DFT results

## cubic BAs, W_i center
DD-RSH-CAM results
nearest-neighbour W–B distance, charge state +2: 2.09 Å
nearest-neighbour W–B distance, charge state +1: 2.09 Å
nearest-neighbour W–B distance, charge state 0: 2.07 Å